Computed values

| formula | space group | case | theory | remark | result |
|---|---|---|---|---|---|
| Ag3Al | C2/c | (001) surface, 9.4 Å film | DFT (LDA) | doubtful | electronic DOS in a window of about ±0.2 eV centered on the Fermi energy 0.346 states/eV per atom |
| (010) CKNSe surface | P21/c | slab thickness = 3.7 Å | hybrid DFT (HSE06) | - | theoretical VBM–CBM gap 4.46 eV |
| Lu2PbCl2 | R-3m | sheet, 2 layers | HSE06+D3(BJ) | - | conduction band minimum below the vacuum level 3.18 eV |
| (100) AuCuGe2Sr surface | I-4m2 | slab thickness = 4.3 Å | DFT (LDA) | doubtful: it includes the strain energy of another functional's geometry | surface energy γ 1.19 J/m^2 |
| VCl3 | P-31m | sheet, 1 layer | DFT (r2SCAN) | - | total magnetic moment per atom 0.50 Bohr magnetons per atom |
| CaLa5S8 | I-4 | neutral vacancy on the sulfur sublattice (site 1 of 2), 28-atom supercell, referenced to the pure elements | optPBE-vdW | doubtful: it includes the strain energy of another functional's geometry | E_f 4.42 eV |
| Br6InSnY | P312 | - | DFT (r2SCAN) | - | C13 10.64 GPa; C33 13.73 GPa; C44 5.52 GPa; ν_VRH 0.374; v_L (polycrystal) 2.272 km/s; v_t (polycrystal) 1.020 km/s |
| CdInLiSe3 | Cm | - | rMS-RPBEl | doubtful: it includes the strain energy of another functional's geometry | formation energy -0.75 eV atom⁻¹ |